| Compound | Space group | Method | Result | lab value |
|---|---|---|---|---|
| ordered Ni2Sn0.5Ge0.5 | Pmn2_1, #31 | r2SCAN | crystal density 9.33 g/cm^3; ΔE vs. competing phases 88 meV/atom; cohesive energy per atom 4.44 eV per atom; electronic DOS g(EF) 0.52 per eV per atom | - |
| Mg5BaP4 | P2_1/m, #11 | r2SCAN+rVV10 | crystal density 2.85 g/cm^3; cohesive energy per atom 3.46 eV per atom | - |
| Er2CaO4 | Pnma, #62 | r2SCAN | crystal density 7.76 g/cm^3; ΔE vs. competing phases 47 meV/atom | - |
| PdLaSi3 | I4mm, #107 | r2SCAN | crystal density 5.95 g/cm^3; ΔE vs. competing phases 5 meV/atom; cohesive energy per atom 5.13 eV per atom; electronic DOS g(EF) 0.25 per eV per atom | - |
| thallium manganese fluoride | Pm-3m, #221 | r2SCAN | crystal density 6.94 g/cm^3; ΔE vs. competing phases -25 meV/atom; cohesive energy per atom 4.13 eV per atom | density 6.79 g/cm³ (cubic perovskite) |
| NaTmYb2O4 | Cmmm | r2SCAN | crystal density 9.35 g/cm^3; ΔE vs. competing phases 53 meV/atom; electronic DOS g(EF) 0.21 per eV per atom | - |
| palladium(II) chloride | Pnnm, #58 | PBE | crystal density 3.04 g/cm^3; cohesive energy per atom 2.70 eV per atom | PdCl2 (orthorhombic, Pnnm): density 4 g/cm³ (291 K); PdCl2 (phase not stated): cohesive energy 2.83 eV per atom (heats of formation) |
| Be7Mn6 | R-3m, #166 | r2SCAN | crystal density 5.01 g/cm^3; ΔE vs. competing phases 85 meV/atom; cohesive energy per atom 3.64 eV per atom; electronic DOS g(EF) 0.30 per eV per atom | - |
| ZrPH | P-6m2, #187 | r2SCAN+rVV10 | crystal density 5.30 g/cm^3; ΔE vs. competing phases -139 meV/atom; cohesive energy per atom 5.14 eV per atom | - |
| Rb2LiBiBr6 | Fm-3m | r2SCAN+rVV10 | crystal density 4.34 g/cm^3; ΔE vs. competing phases 31 meV/atom; cohesive energy per atom 2.96 eV per atom | - |
| K2TeI4 | P4/mmm, #123 | r2SCAN | crystal density 3.69 g/cm^3; ΔE vs. competing phases 39 meV/atom; cohesive energy per atom 2.29 eV per atom | - |
| A15 V3Sb | Pm-3n | PBEsol | crystal density 7.89 g/cm^3; electronic DOS g(EF) 0.47 per eV per atom | - |
| arsenic trichloride | P2_12_12_1, #19 | r2SCAN+rVV10 | crystal density 2.75 g/cm^3; ΔE vs. competing phases -297 meV/atom; cohesive energy per atom 2.65 eV per atom | - |
| In4IrI | P4/nbm, #125 | r2SCAN | crystal density 7.25 g/cm^3; ΔE vs. competing phases 214 meV/atom; cohesive energy per atom 3.14 eV per atom; electronic DOS g(EF) 0.41 per eV per atom | - |
| potassium hexafluorotantalate | P-31c, #163 | r2SCAN | crystal density 3.29 g/cm^3; ΔE vs. competing phases 14 meV/atom; cohesive energy per atom 5.26 eV per atom | - |
| NbTe2Cl6 | C2/m | r2SCAN+rVV10 | crystal density 3.44 g/cm^3; ΔE vs. competing phases 12 meV/atom; cohesive energy per atom 3.34 eV per atom | - |
| ordered Hf0.5Ti0.5Se3 | Pm, #6 | r2SCAN+rVV10 | crystal density 6.40 g/cm^3; ΔE vs. competing phases 14 meV/atom; cohesive energy per atom 4.54 eV per atom | - |
| CoBe2BO3F3 | Cm, #8 | r2SCAN+U+rVV10 | crystal density 3.69 g/cm^3; ΔE vs. competing phases 141 meV/atom | - |
| MoCrCa2O6 | P2_1/c, #14 | r2SCAN+U | crystal density 4.77 g/cm^3 | - |
| ordered Hg0.25Cd0.75 | R-3m, #166 | r2SCAN+rVV10 | crystal density 10.24 g/cm^3; cohesive energy per atom 1.17 eV per atom; electronic DOS g(EF) 0.331 per eV per atom | - |
| Ta3CeO9 | Ima2, #46 | r2SCAN | crystal density 7.55 g/cm^3; cohesive energy per atom 7.34 eV per atom | - |
| Ba2NiTeO6 | R-3m | r2SCAN | crystal density 6.63 g/cm^3; ΔE vs. competing phases -43 meV/atom; cohesive energy per atom 4.92 eV per atom | - |
| FeCuBaS3 | Ama2, #40 | r2SCAN | crystal density 4.40 g/cm^3; ΔE vs. competing phases 11 meV/atom; cohesive energy per atom 4.40 eV per atom | - |
| Zr2S3 | P6_322, #182 | PBE | crystal density 4.38 g/cm^3; ΔE vs. competing phases 50 meV/atom; cohesive energy per atom 5.92 eV per atom; electronic DOS g(EF) 0.62 per eV per atom | Zr2S3 (phase not stated): density 4.29 g/cm³ |